Al₅Pd₄Mn (101) surface (space group P4/mmm), t_film = 11.8 Å by hybrid DFT (HSE06) (remark: doubtful: it includes the strain energy of another functional's geometry) -> γ_surf 1.7 J/m2
BaRh2Zn (space group R-3m), (11-20) surface, 11.1 Å film by hybrid DFT (HSE06) (remark: doubtful: it includes the strain energy of another functional's geometry) -> γ_surf 1.0 J/m2
LaVO4 (space group P4/nbm), (100) surface, 5.7 Å film by PET-OMAD-S (machine-learned potential) -> γ_surf 0.2 J/m2
Ba2Au2Sn (space group Immm), (100) surface, 9.5 Å film by DFT (PBEsol) -> γ_surf 0.6 J/m2